DFT results

MgZnHgTe3 (Imm2), -1% (001) biaxial strain | PBE0@PBE | calculated min. direct gap: 2.133 eV
CsRbCu2Hf2N4 (I-42m), +0.5% (001) biaxial strain | optB88-vdW | calculated min. direct gap: 0.818 eV
half-Heusler TiNiSn | GW (G₀W₀@PBE) | calculated min. direct gap: 1.581 eV
Mg3Al2N4 (C2/c), +1% biaxial strain in the (100) plane | HSE06@PBE | calculated min. direct gap: 3.808 eV
In5AlAs6 (P-4m2), at 6 GPa | HSE06@PBE | calculated min. direct gap: 1.066 eV
tetragonal perovskite BaTiO3, at 4 GPa | GGA-PBE | calculated min. direct gap: 2.248 eV; vs expt.: BaTiO3 (tetragonal, P4mm) at ambient pressure: smallest direct gap = 3.13 eV (single crystal, 298 K, from k^2 extrapolation, optical absorption edge)
YNbO4 (Pmn21) | PBE+rVV10L | calculated min. direct gap: 2.793 eV; vs expt.: YNbO4 (C2/c): band gap = 4.1 eV
ordered Cd0.5Zn0.5O (Cm), starting from monoclinic Cm structure 1 | HSE | calculated min. direct gap: 1.550 eV